Relaxed structures from a DFT study of Ga on Al's site next to S on N's site in AlN (P63mc)

They can include metastable forms and reference structures, such as a clean host or a free molecule. Learned potentials proposed many of the starting structures, and made any amorphous part.

A periodic cell (Al149GaN149S, charge +1), relaxed in r2SCAN:
300
Lattice="15.5355 0 0 -7.7677 13.4541 0 0 0 14.9367" pbc="T T T"
Al -0.001 1.794 0.001
Al 3.104 1.793 0.002
Al 6.212 1.784 0.008
Al 9.321 1.784 0.008
Al 12.43 1.792 0.003
Al -1.552 4.483 0.002
Al 1.55 4.484 0.002
Al 4.65 4.479 0.013
Al 7.766 4.482 0.016
Al 10.884 4.477 0.016
Al -3.098 7.18 0.011
Al -0.001 7.177 0.003
Al 3.096 7.18 0.008
Al 6.21 7.177 0.016
Al 9.321 7.176 0.014
Al -4.653 9.874 0.011
Al -1.553 9.868 0.002
Al 1.55 9.868 0.002
Al 4.651 9.873 0.008
Al 7.765 9.879 0.016
Al -6.215 12.561 0.002
Al -3.107 12.557 0.003
Al -0.001 12.555 0.002
Al 3.105 12.557 0.003
Al 6.212 12.561 0.003
N -0.001 1.794 1.9
N 3.105 1.794 1.901
N 6.213 1.787 1.901
N 9.32 1.786 1.901
N 12.428 1.793 1.901
N -1.553 4.484 1.901
N 1.552 4.485 1.901
N 4.653 4.481 1.903
N 7.766 4.486 1.919
N 10.881 4.48 1.905
N -3.101 7.179 1.903
N -0.001 7.177 1.9
N 3.1 7.179 1.901
N 6.214 7.175 1.919
N 9.319 7.175 1.918
N -4.655 9.871 1.903
N -1.553 9.868 1.899
N 1.551 9.868 1.9
N 4.653 9.871 1.901
N 7.765 9.875 1.905
N -6.215 12.559 1.901
N -3.107 12.558 1.9
N -0.001 12.556 1.9
N 3.105 12.557 1.9
N 6.212 12.559 1.901
Al 1.552 0.898 2.491
Al 4.657 0.895 2.491
Al 7.767 0.892 2.491
Al 10.877 0.894 2.491
Al 13.982 0.898 2.49
Al -0.001 3.587 2.491
Al 3.1 3.585 2.494
Al 6.202 3.579 2.48
Al 9.33 3.578 2.48
Al 12.434 3.584 2.493
Al -1.549 6.277 2.49
Al 1.549 6.278 2.491
Al 4.646 6.274 2.48
Al 7.766 6.279 2.504
Al 10.887 6.274 2.479
Al -3.103 8.973 2.491
Al -0.001 8.97 2.49
Al 3.101 8.972 2.491
Al 6.209 8.984 2.48
Al 9.323 8.983 2.479
Al -4.66 11.666 2.49
Al -1.554 11.66 2.49
Al 1.552 11.66 2.49
Al 4.658 11.665 2.491
Al 7.766 11.669 2.493
N 1.552 0.898 4.39
N 4.656 0.895 4.389
N 7.767 0.895 4.39
N 10.878 0.894 4.389
N 13.982 0.898 4.389
N 0 3.587 4.39
N 3.103 3.586 4.393
N 6.198 3.575 4.374
N 9.335 3.574 4.373
N 12.432 3.585 4.391
N -1.548 6.276 4.388
N 1.549 6.277 4.389
N 4.641 6.272 4.374
N 7.767 6.279 4.438
N 10.893 6.272 4.373
N -3.105 8.972 4.388
N -0.001 8.97 4.389
N 3.104 8.971 4.39
N 6.208 8.99 4.373
N 9.324 8.99 4.373
N -4.661 11.667 4.388
N -1.554 11.661 4.389
N 1.552 11.66 4.389
N 4.659 11.665 4.389
N 7.767 11.666 4.391
Al 7.767 4.432 4.918
Al 6.168 7.203 4.919
Al 9.366 7.202 4.918
Al -0.001 1.794 4.978
Al 3.104 1.793 4.979
Al 6.209 1.784 4.975
Al 9.325 1.783 4.975
Al 12.43 1.792 4.979
Al -1.551 4.484 4.979
Al 1.55 4.484 4.979
Al 4.654 4.482 4.974
Al 10.88 4.48 4.969
Al -3.094 7.178 4.971
Al 0 7.177 4.976
Al 3.095 7.177 4.975
Al -4.653 9.878 4.971
Al -1.552 9.868 4.978
Al 1.55 9.868 4.978
Al 4.652 9.876 4.975
Al 7.765 9.875 4.969
Al -6.215 12.561 4.979
Al -3.107 12.558 4.976
Al -0.001 12.555 4.978
Al 3.105 12.557 4.977
Al 6.213 12.561 4.979
N 7.768 4.441 6.812
N 6.175 7.199 6.812
N 9.36 7.199 6.813
N -0.001 1.794 6.878
N 3.106 1.795 6.88
N 6.212 1.787 6.876
N 9.322 1.786 6.876
N 12.428 1.794 6.879
N -1.554 4.484 6.879
N 1.553 4.485 6.88
N 4.665 4.488 6.882
N 10.87 4.484 6.875
N -3.097 7.179 6.87
N 0 7.178 6.875
N 3.099 7.179 6.876
N -4.653 9.875 6.87
N -1.552 9.868 6.878
N 1.551 9.868 6.878
N 4.653 9.872 6.876
N 7.764 9.865 6.875
N -6.216 12.558 6.879
N -3.105 12.558 6.875
N -0.001 12.555 6.879
N 3.104 12.556 6.875
N 6.213 12.558 6.879
Al 7.768 6.28 7.047
Al 10.891 6.28 7.442
Al 9.329 8.984 7.442
Al 1.551 0.899 7.467
Al 4.656 0.893 7.463
Al 7.767 0.891 7.464
Al 10.878 0.892 7.463
Al 13.983 0.898 7.467
Al 0 3.586 7.467
Al 3.105 3.588 7.468
Al 6.212 3.576 7.455
Al 9.323 3.576 7.454
Al 12.43 3.586 7.466
Al -1.547 6.278 7.462
Al 1.547 6.278 7.463
Al 4.649 6.284 7.455
Al -3.103 8.973 7.462
Al -0.001 8.97 7.466
Al 3.101 8.973 7.464
Al 6.204 8.979 7.454
Al -4.659 11.668 7.462
Al -1.554 11.661 7.466
Al 1.552 11.66 7.466
Al 4.657 11.667 7.463
Al 7.766 11.664 7.466
S 7.753 6.271 9.304
N 10.964 6.255 9.346
N 9.345 9.06 9.346
N 1.55 0.9 9.367
N 4.647 0.886 9.363
N 7.767 0.89 9.371
N 10.887 0.884 9.364
N 13.984 0.899 9.367
N 6.19 3.539 9.367
N 9.343 3.538 9.367
N 0 3.585 9.367
N 3.106 3.588 9.37
N 12.432 3.582 9.369
N -1.532 6.273 9.363
N 1.536 6.273 9.363
N 4.605 6.284 9.368
N -3.105 8.972 9.37
N -0.001 8.969 9.368
N 3.1 8.973 9.371
N 6.182 9.015 9.367
N -4.656 11.683 9.363
N -1.555 11.66 9.368
N 1.553 11.661 9.368
N 4.655 11.679 9.364
N 7.764 11.667 9.369
Al 6.19 1.747 9.96
Al 9.344 1.746 9.96
Al -0.001 1.794 9.957
Al 3.101 1.792 9.957
Al 12.434 1.789 9.957
Al -1.549 4.481 9.956
Al 1.548 4.481 9.957
Al 4.652 4.481 9.966
Al 10.887 4.469 9.967
Al -3.05 7.178 9.96
Al 0.001 7.177 9.959
Al 3.053 7.179 9.96
Al -4.631 9.916 9.96
Al -1.549 9.87 9.958
Al 1.545 9.871 9.959
Al 4.629 9.911 9.96
Al 7.759 9.886 9.967
Al -0.001 12.549 9.959
Al -6.216 12.565 9.956
Al -3.106 12.559 9.959
Al 3.104 12.557 9.959
Al 6.212 12.566 9.957
Al 7.767 4.201 10.064
Al 5.967 7.318 10.064
Ga 9.564 7.317 10.067
N -0.001 1.794 11.857
N 3.106 1.793 11.857
N 6.211 1.789 11.861
N 9.322 1.79 11.861
N 12.427 1.793 11.857
N -1.554 4.485 11.857
N 1.552 4.486 11.857
N 4.662 4.486 11.867
N 7.766 4.454 11.905
N 10.871 4.486 11.867
N -3.105 7.174 11.861
N -0.001 7.177 11.858
N 3.1 7.176 11.861
N 6.185 7.191 11.905
N -4.662 9.87 11.861
N -1.555 9.866 11.857
N 1.55 9.867 11.858
N 4.657 9.871 11.861
N 7.766 9.864 11.867
N -6.215 12.558 11.857
N -3.107 12.557 11.858
N -0.002 12.555 11.858
N 3.104 12.556 11.858
N 6.212 12.558 11.857
N 9.342 7.188 11.962
Al 1.551 0.898 12.448
Al 13.982 0.898 12.448
Al -0.001 3.586 12.448
Al 3.099 3.584 12.449
Al 12.434 3.583 12.45
Al -0.002 8.97 12.45
Al -1.555 11.659 12.45
Al 7.766 11.669 12.449
Al 4.654 0.892 12.453
Al 7.766 0.89 12.452
Al 10.879 0.892 12.453
Al 6.193 3.57 12.485
Al 9.339 3.572 12.486
Al -1.548 6.276 12.452
Al 1.545 6.277 12.453
Al 4.634 6.27 12.485
Al 7.757 6.274 12.465
Al 10.902 6.266 12.496
Al -3.105 8.972 12.452
Al 3.1 8.973 12.452
Al 6.208 8.994 12.486
Al 9.323 9 12.496
Al -4.661 11.667 12.452
Al 1.551 11.66 12.45
Al 4.658 11.667 12.453
N 1.552 0.898 14.347
N 4.658 0.896 14.349
N 7.766 0.896 14.349
N 10.875 0.896 14.349
N 13.981 0.898 14.347
N -0.001 3.588 14.346
N 3.103 3.587 14.347
N 12.43 3.586 14.347
N -1.553 6.278 14.349
N 1.551 6.278 14.349
N -3.108 8.97 14.349
N -0.001 8.969 14.348
N 3.105 8.97 14.349
N -4.662 11.663 14.349
N -1.555 11.66 14.348
N 1.552 11.66 14.348
N 4.659 11.662 14.349
N 7.766 11.664 14.347
N 6.209 3.584 14.37
N 9.324 3.585 14.372
N 4.654 6.277 14.371
N 7.763 6.277 14.359
N 10.881 6.275 14.379
N 6.212 8.975 14.372
N 9.32 8.978 14.379

A periodic cell (Al149GaN149S, net moment 1 μB), relaxed in r2SCAN:
300
Lattice="15.5355 0 0 -7.7677 13.4541 0 0 0 14.9367" pbc="T T T"
Al 0 1.795 0.002
Al 3.104 1.793 0.004
Al 6.211 1.785 0.009
Al 9.321 1.785 0.006
Al 12.43 1.792 0.001
Al -1.55 4.482 0.002
Al 1.55 4.484 0.004
Al 4.65 4.48 0.014
Al 7.762 4.478 0.016
Al 10.884 4.475 0.016
Al -3.093 7.177 0.005
Al 0.002 7.176 0.004
Al 3.096 7.178 0.009
Al 6.205 7.175 0.016
Al -4.653 9.879 0.005
Al -1.552 9.868 0
Al 1.55 9.868 0.001
Al 4.652 9.872 0.006
Al 7.763 9.88 0.016
Al -6.216 12.563 0.002
Al -3.106 12.56 0.004
Al -0.002 12.555 0.001
Al 3.105 12.557 0.003
Al 6.212 12.561 0.001
N -0.001 1.794 1.902
N 3.105 1.794 1.904
N 6.212 1.787 1.904
N 9.32 1.784 1.9
N 12.428 1.791 1.899
N -1.551 4.482 1.9
N 1.552 4.485 1.904
N 4.653 4.481 1.906
N 7.764 4.48 1.916
N 10.88 4.474 1.905
N -3.097 7.179 1.9
N 0.003 7.177 1.901
N 3.1 7.179 1.904
N 6.208 7.176 1.916
N 9.317 7.174 1.903
N -4.654 9.875 1.9
N -1.549 9.87 1.898
N 1.552 9.868 1.899
N 4.651 9.871 1.9
N 7.76 9.877 1.905
N -6.217 12.562 1.9
N -3.105 12.561 1.901
N 0 12.557 1.899
N 3.105 12.557 1.901
N 6.211 12.56 1.899
Al 1.551 0.898 2.494
Al 4.657 0.895 2.494
Al 7.766 0.892 2.492
Al 10.876 0.894 2.49
Al 13.982 0.898 2.491
Al -0.001 3.587 2.494
Al 3.101 3.585 2.496
Al 6.204 3.579 2.485
Al 9.326 3.577 2.479
Al 12.435 3.583 2.49
Al -1.548 6.277 2.486
Al 1.549 6.278 2.494
Al 4.648 6.275 2.485
Al 7.766 6.279 2.489
Al 10.884 6.276 2.466
Al -3.102 8.973 2.482
Al 0 8.97 2.488
Al 3.102 8.972 2.492
Al 6.206 8.981 2.479
Al 9.323 8.981 2.466
Al -4.661 11.667 2.486
Al -1.554 11.662 2.488
Al 1.552 11.66 2.49
Al 4.658 11.664 2.49
Al 7.766 11.67 2.49
N 1.552 0.899 4.393
N 4.657 0.896 4.393
N 7.766 0.895 4.39
N 10.877 0.895 4.388
N 13.982 0.898 4.389
N 0 3.587 4.393
N 3.103 3.587 4.395
N 6.2 3.577 4.38
N 9.327 3.573 4.369
N 12.437 3.583 4.385
N -1.546 6.275 4.381
N 1.55 6.277 4.393
N 4.644 6.273 4.38
N 7.766 6.278 4.411
N 10.891 6.271 4.36
N -3.102 8.973 4.375
N 0.003 8.968 4.385
N 3.104 8.97 4.39
N 6.204 8.983 4.369
N 9.322 8.989 4.36
N -4.661 11.67 4.381
N -1.554 11.664 4.385
N 1.552 11.66 4.388
N 4.659 11.665 4.388
N 7.767 11.671 4.385
Al 7.768 4.447 4.926
Al 6.181 7.196 4.926
Al 9.358 7.198 4.911
Al -0.001 1.794 4.982
Al 3.104 1.793 4.984
Al 6.21 1.786 4.979
Al 9.324 1.785 4.975
Al 12.43 1.793 4.979
Al -1.553 4.486 4.982
Al 1.55 4.484 4.984
Al 4.655 4.483 4.978
Al 10.879 4.476 4.954
Al -3.096 7.179 4.959
Al -0.003 7.176 4.98
Al 3.097 7.177 4.979
Al -4.653 9.876 4.959
Al -1.55 9.87 4.969
Al 1.55 9.867 4.979
Al 4.654 9.874 4.975
Al 7.762 9.875 4.954
Al -6.213 12.558 4.982
Al -3.109 12.556 4.98
Al -0.002 12.555 4.979
Al 3.105 12.557 4.977
Al 6.213 12.561 4.979
N 7.769 4.453 6.823
N 10.87 4.466 6.845
N -3.095 7.183 6.848
N 6.187 7.194 6.823
N 9.362 7.2 6.795
N -4.649 9.874 6.848
N 7.748 9.873 6.845
N 0 1.795 6.881
N 3.106 1.795 6.883
N 6.212 1.79 6.88
N 9.321 1.784 6.875
N 12.429 1.792 6.877
N -1.556 4.488 6.882
N 1.553 4.485 6.883
N 4.665 4.488 6.884
N -0.002 7.177 6.878
N 3.102 7.178 6.88
N -1.541 9.875 6.861
N 1.553 9.868 6.878
N 4.651 9.872 6.875
N -6.213 12.555 6.882
N -3.107 12.556 6.878
N 0 12.557 6.878
N 3.104 12.556 6.875
N 6.211 12.56 6.877
Al 7.783 6.288 7.124
Al 10.894 6.266 7.421
Al -3.096 8.977 7.445
Al 9.319 8.993 7.421
Al 1.552 0.894 7.472
Al 4.656 0.891 7.468
Al 7.767 0.892 7.467
Al 10.878 0.893 7.464
Al 13.982 0.898 7.469
Al -0.004 3.589 7.472
Al 3.105 3.588 7.472
Al 6.216 3.582 7.46
Al 9.327 3.577 7.453
Al 12.426 3.587 7.468
Al -1.561 6.286 7.478
Al 1.545 6.279 7.468
Al 4.656 6.284 7.46
Al -0.002 8.971 7.466
Al 3.102 8.973 7.467
Al 6.207 8.981 7.453
Al -4.658 11.652 7.478
Al -1.554 11.659 7.466
Al 1.552 11.66 7.467
Al 4.658 11.666 7.464
Al 7.765 11.66 7.468
N 10.996 6.17 9.276
N -3.058 8.999 9.328
N 9.287 9.13 9.276
N 1.553 0.897 9.37
N 4.65 0.887 9.367
N 7.767 0.89 9.372
N 10.886 0.882 9.365
N 13.984 0.899 9.368
N 6.198 3.55 9.37
N 9.339 3.528 9.365
N -0.001 3.588 9.37
N 3.108 3.589 9.373
N 12.44 3.563 9.369
N -1.549 6.29 9.377
N 1.538 6.276 9.367
N 4.619 6.285 9.37
S 7.865 6.336 9.369
N 0.01 8.972 9.367
N 3.1 8.973 9.372
N 6.17 9.016 9.365
N -4.65 11.66 9.377
N -1.547 11.669 9.367
N 1.554 11.661 9.369
N 4.652 11.678 9.365
N 7.751 11.684 9.369
Al 9.34 1.748 9.962
Al -0.001 1.794 9.957
Al 3.102 1.791 9.958
Al 6.194 1.754 9.96
Al 12.436 1.785 9.959
Al -1.558 4.494 9.955
Al 1.547 4.484 9.958
Al 4.656 4.483 9.967
Al 10.889 4.456 9.955
Al -3.12 7.208 9.975
Al -0.009 7.179 9.96
Al 3.062 7.179 9.96
Al -4.639 9.841 9.975
Al -1.54 9.875 9.95
Al 1.548 9.87 9.96
Al 4.63 9.907 9.962
Al 7.75 9.894 9.955
Al -6.21 12.55 9.955
Al -3.109 12.549 9.96
Al 0 12.552 9.96
Al 3.104 12.556 9.96
Al 6.21 12.569 9.959
Al 7.776 4.241 10.054
Al 6.006 7.306 10.054
Ga 9.795 7.45 10.148
N -0.002 1.794 11.858
N 3.106 1.794 11.859
N 6.211 1.788 11.861
N 9.323 1.788 11.864
N 12.427 1.79 11.861
N 7.76 4.447 11.907
N -1.551 4.482 11.859
N 1.553 4.485 11.859
N 4.66 4.485 11.868
N 10.872 4.485 11.864
N -3.085 7.165 11.896
N 0.006 7.177 11.861
N 3.1 7.177 11.861
N 6.177 7.189 11.907
N -4.659 9.892 11.896
N -1.554 9.867 11.856
N 1.552 9.868 11.86
N 4.655 9.872 11.864
N 7.766 9.865 11.864
N -6.217 12.562 11.859
N -3.103 12.563 11.861
N 0 12.556 11.86
N 3.104 12.556 11.86
N 6.209 12.559 11.861
N 9.315 7.173 12.044
Al 1.55 0.898 12.447
Al 13.982 0.898 12.449
Al -0.001 3.586 12.447
Al 12.432 3.586 12.447
Al -0.004 8.97 12.448
Al -1.556 11.658 12.448
Al 7.768 11.666 12.447
Al 4.656 0.894 12.452
Al 7.766 0.892 12.452
Al 10.878 0.893 12.453
Al 3.1 3.584 12.45
Al 6.194 3.569 12.482
Al 9.338 3.576 12.48
Al -1.54 6.273 12.457
Al 1.547 6.277 12.452
Al 4.633 6.272 12.482
Al 7.748 6.268 12.473
Al 10.897 6.272 12.502
Al -3.111 8.968 12.453
Al 3.101 8.972 12.452
Al 6.212 8.991 12.48
Al 9.326 8.994 12.502
Al -4.659 11.676 12.457
Al 1.551 11.66 12.451
Al 4.658 11.667 12.453
N 1.552 0.9 14.347
N 7.765 0.896 14.35
N 13.982 0.898 14.348
N 0.001 3.586 14.347
N 3.103 3.586 14.35
N 12.431 3.583 14.348
N 0 8.969 14.348
N 3.104 8.969 14.35
N -1.554 11.662 14.348
N 1.553 11.661 14.349
N 7.765 11.666 14.348
N 4.658 0.899 14.35
N 10.875 0.895 14.35
N 6.205 3.581 14.37
N 9.323 3.583 14.37
N -1.543 6.273 14.358
N 1.553 6.277 14.35
N 4.649 6.275 14.37
N 7.746 6.267 14.374
N 10.888 6.267 14.391
N -3.105 8.972 14.356
N 6.21 8.974 14.37
N 9.317 8.988 14.391
N -4.661 11.674 14.358
N 4.658 11.663 14.35
Al 9.317 7.174 14.928

A periodic cell (Al149GaN149S, charge -1), relaxed in r2SCAN:
300
Lattice="15.5355 0 0 -7.7677 13.4541 0 0 0 14.9367" pbc="T T T"
Al 0.001 1.795 0.002
Al 3.104 1.792 0.005
Al 6.21 1.784 0.011
Al 9.321 1.786 0.004
Al 12.431 1.792 -0.001
Al -1.548 4.48 0.001
Al 1.55 4.483 0.005
Al 4.65 4.479 0.015
Al 7.757 4.471 0.022
Al 10.886 4.475 0.012
Al 0.006 7.175 0.005
Al 3.096 7.178 0.011
Al 6.196 7.174 0.022
Al -1.55 9.869 -0.001
Al 1.551 9.867 0.001
Al 4.653 9.871 0.004
Al 7.764 9.881 0.012
Al -6.216 12.565 0.001
Al -3.105 12.563 0.005
Al 0 12.555 0.001
Al 3.106 12.557 0.004
Al 6.213 12.561 -0.001
N 0 1.794 1.903
N 3.106 1.794 1.906
N 6.212 1.787 1.907
N 9.32 1.782 1.898
N 12.429 1.789 1.897
N -1.549 4.479 1.898
N 1.552 4.484 1.906
N 4.653 4.481 1.909
N 7.762 4.473 1.918
N 10.88 4.469 1.903
N -3.093 7.178 1.893
N 0.007 7.177 1.901
N 3.1 7.178 1.907
N 6.2 7.177 1.918
N 9.316 7.173 1.88
N -4.651 9.878 1.893
N -1.543 9.873 1.896
N 1.554 9.869 1.899
N 4.649 9.872 1.898
N 7.756 9.879 1.903
N -6.218 12.565 1.898
N -3.102 12.563 1.901
N 0.002 12.557 1.899
N 3.105 12.557 1.901
N 6.209 12.561 1.897
Al 10.881 6.278 2.448
Al 9.324 8.976 2.448
Al 1.551 0.897 2.497
Al 4.658 0.894 2.498
Al 7.767 0.892 2.493
Al 10.877 0.895 2.489
Al 13.982 0.897 2.492
Al -0.001 3.586 2.497
Al 3.101 3.585 2.499
Al 6.204 3.579 2.491
Al 9.325 3.575 2.476
Al 12.437 3.582 2.487
Al -1.548 6.276 2.481
Al 1.549 6.278 2.498
Al 4.648 6.275 2.491
Al 7.768 6.279 2.473
Al -3.101 8.973 2.471
Al 0.002 8.969 2.487
Al 3.102 8.972 2.493
Al 6.205 8.979 2.476
Al -4.66 11.667 2.481
Al -1.553 11.663 2.487
Al 1.553 11.66 2.49
Al 4.659 11.664 2.489
Al 7.766 11.671 2.487
N 10.891 6.27 4.343
N 9.321 8.988 4.343
N 1.553 0.899 4.396
N 4.657 0.896 4.396
N 7.766 0.895 4.391
N 10.877 0.895 4.387
N 13.983 0.898 4.389
N 0.001 3.587 4.396
N 3.103 3.586 4.398
N 6.2 3.578 4.385
N 9.322 3.57 4.363
N 12.441 3.58 4.377
N -1.543 6.273 4.374
N 1.551 6.276 4.396
N 4.645 6.272 4.385
N 7.765 6.277 4.393
N -3.098 8.975 4.36
N 0.006 8.967 4.382
N 3.104 8.97 4.391
N 6.199 8.979 4.363
N -4.661 11.673 4.374
N -1.553 11.667 4.382
N 1.553 11.66 4.389
N 4.66 11.664 4.387
N 7.767 11.675 4.377
Al 7.77 4.456 4.929
Al 10.878 4.474 4.938
Al -3.096 7.179 4.947
Al 6.19 7.192 4.929
Al 9.356 7.196 4.902
Al -4.652 9.874 4.947
Al 7.759 9.875 4.938
Al -0.001 1.794 4.986
Al 3.104 1.792 4.988
Al 6.211 1.786 4.983
Al 9.324 1.787 4.976
Al 12.431 1.795 4.981
Al -1.555 4.489 4.984
Al 1.55 4.484 4.988
Al 4.656 4.482 4.983
Al -0.006 7.175 4.983
Al 3.098 7.177 4.983
Al -1.548 9.87 4.962
Al 1.55 9.866 4.981
Al 4.655 9.872 4.976
Al -6.212 12.555 4.984
Al -3.111 12.553 4.983
Al -0.002 12.555 4.981
Al 3.106 12.557 4.978
Al 6.216 12.559 4.981
N 10.868 4.449 6.814
N 7.77 4.461 6.827
N -3.092 7.187 6.825
N 6.194 7.19 6.827
N 9.364 7.201 6.778
N -4.643 9.875 6.825
N -1.531 9.88 6.846
N 7.733 9.878 6.814
N 0.001 1.795 6.884
N 3.107 1.794 6.886
N 6.213 1.791 6.883
N 9.32 1.783 6.874
N 12.43 1.791 6.876
N -1.558 4.491 6.884
N 1.553 4.485 6.886
N 4.664 4.487 6.887
N -0.004 7.177 6.88
N 3.103 7.177 6.883
N 1.555 9.868 6.878
N 4.65 9.871 6.874
N -6.211 12.551 6.884
N -3.108 12.554 6.88
N 0.002 12.558 6.878
N 3.105 12.556 6.875
N 6.212 12.56 6.876
Al 7.796 6.296 7.162
Al 10.9 6.255 7.405
Al -3.091 8.979 7.434
Al 9.313 9.004 7.405
Al 1.553 0.889 7.476
Al 4.656 0.887 7.472
Al 7.768 0.892 7.47
Al 10.879 0.895 7.465
Al 13.982 0.897 7.472
Al -0.007 3.591 7.476
Al 3.105 3.587 7.476
Al 6.219 3.585 7.463
Al 9.331 3.58 7.451
Al 12.421 3.592 7.471
Al -1.574 6.293 7.493
Al 1.543 6.28 7.472
Al 4.661 6.285 7.463
Al -0.003 8.972 7.468
Al 3.103 8.973 7.47
Al 6.212 8.982 7.451
Al -4.659 11.636 7.493
Al -1.554 11.657 7.468
Al 1.552 11.66 7.468
Al 4.66 11.666 7.465
Al 7.767 11.652 7.471
N 11.038 6.098 9.214
N 9.246 9.201 9.214
N -3.02 9.02 9.297
N 1.555 0.896 9.373
N 4.653 0.888 9.37
N 7.768 0.891 9.374
N 10.885 0.88 9.367
N 13.984 0.899 9.37
N 9.337 3.521 9.362
N 12.451 3.542 9.37
N -0.001 3.59 9.373
N 3.11 3.59 9.376
N 6.204 3.557 9.372
N -1.556 6.3 9.388
N 1.541 6.277 9.37
N 4.628 6.285 9.372
S 7.925 6.37 9.404
N 0.021 8.975 9.368
N 3.101 8.974 9.374
N 6.164 9.017 9.362
N -4.644 11.648 9.388
N -1.539 11.677 9.368
N 1.556 11.662 9.37
N 4.651 11.678 9.367
N 7.739 11.703 9.37
Al 10.897 4.448 9.943
Al -1.532 9.879 9.946
Al 7.747 9.905 9.943
Al 0 1.794 9.957
Al 3.104 1.789 9.959
Al 6.198 1.758 9.961
Al 9.34 1.75 9.963
Al 12.439 1.78 9.962
Al -1.566 4.504 9.955
Al 1.547 4.485 9.959
Al 4.66 4.485 9.968
Al -3.184 7.235 9.988
Al -0.017 7.181 9.961
Al 3.068 7.18 9.961
Al -4.648 9.771 9.988
Al 1.552 9.87 9.962
Al 4.632 9.905 9.963
Al -6.204 12.538 9.955
Al -3.111 12.541 9.961
Al 0.002 12.554 9.962
Al 3.104 12.556 9.961
Al 6.207 12.574 9.962
Al 7.785 4.264 10.05
Al 6.031 7.301 10.05
Ga 9.92 7.522 10.203
N -0.001 1.794 11.859
N 3.107 1.795 11.862
N 6.212 1.788 11.862
N 9.324 1.788 11.866
N 12.428 1.788 11.865
N 7.755 4.442 11.909
N -1.547 4.479 11.862
N 1.555 4.485 11.862
N 4.659 4.484 11.871
N 10.874 4.483 11.861
N -3.06 7.161 11.93
N 0.015 7.178 11.865
N 3.101 7.177 11.862
N 6.17 7.187 11.909
N -4.65 9.915 11.93
N -1.548 9.87 11.856
N 1.555 9.87 11.863
N 4.657 9.872 11.866
N 7.766 9.867 11.861
N -6.217 12.566 11.862
N -3.098 12.57 11.865
N 0.003 12.558 11.863
N 3.105 12.556 11.862
N 6.208 12.56 11.865
N 9.282 7.153 12.148
Al 1.55 0.898 12.446
Al -0.001 3.585 12.446
Al 12.432 3.589 12.443
Al -0.004 8.969 12.447
Al -1.556 11.658 12.447
Al 7.771 11.663 12.443
Al 4.658 0.895 12.452
Al 7.767 0.893 12.452
Al 10.879 0.893 12.453
Al 13.983 0.898 12.451
Al 3.1 3.584 12.452
Al 6.194 3.567 12.481
Al 9.339 3.583 12.477
Al -1.53 6.271 12.462
Al 1.551 6.278 12.452
Al 4.632 6.273 12.481
Al 7.732 6.259 12.496
Al 10.893 6.283 12.495
Al -3.111 8.967 12.455
Al 3.103 8.972 12.452
Al 6.218 8.988 12.477
Al 9.334 8.984 12.495
Al -4.656 11.686 12.462
Al 1.553 11.66 12.451
Al 4.659 11.666 12.453
N 1.552 0.903 14.348
N 13.984 0.898 14.35
N 0.004 3.584 14.348
N 12.434 3.58 14.347
N 0.004 8.97 14.349
N -1.552 11.664 14.349
N 7.764 11.669 14.347
N 4.659 0.901 14.352
N 7.765 0.896 14.351
N 10.875 0.894 14.351
N 3.103 3.586 14.353
N 6.2 3.575 14.371
N 9.322 3.582 14.37
N -1.53 6.268 14.366
N 1.556 6.275 14.352
N 4.642 6.273 14.371
N 7.72 6.251 14.4
N 10.9 6.259 14.397
N -3.099 8.974 14.362
N 3.105 8.968 14.351
N 6.209 8.973 14.37
N 9.317 9.001 14.397
N -4.659 11.687 14.366
N 1.554 11.661 14.35
N 4.658 11.663 14.351
Al -3.088 7.175 14.932
Al 9.312 7.171 14.884
Al -4.652 9.884 14.932
